First-principles data

| Crystal | Functional | E_v(HfS3) - E_v(MgS) [eV] | E_c(HfS3) - E_c(MgS) [eV] |
|---|---|---|---|
| monoclinic HfS3(001)/cubic MgS(100) heterointerface, coincidence cell 2 | r²SCAN+rVV10 with HSE06 band edges | -1.11 | -3.01 |